DFT results

crystal & space group & method & remark & result \\
\hline
ordered Ba1.5Sr0.5Au3 & Amm2 & DFT (LDA) & doubtful: it includes the strain energy of another functional's geometry & energy of formation -0.55 eV/atom \\
InAgAuY & Imm2 & DFT-PBEsol & - & density of states within about 0.4 eV of the Fermi level 0.369 states/eV per atom; shear modulus (Hill average) 26.80 GPa; Young's modulus (Hill average) 73.75 GPa; Poisson's ratio (Hill average) 0.376; longitudinal speed of sound in a polycrystal 3.603 km/s; transverse speed of sound in a polycrystal 1.606 km/s \\
ordered In0.8Ga0.2As0.6Sb0.4 & Cm & DFT-PBEsol & - & elastic Debye temperature 228.5 K \\
Cu8In6Sn6Bi3Sb & Pm & DFT-r2SCAN & - & density 8.180 g/cm³; mean distance to the nearest neighbour 2.745 Å; lattice constant a 7.785 Å; lattice constant b 4.487 Å; lattice constant c 15.65 Å; β of the conventional cell 99.39 ° \\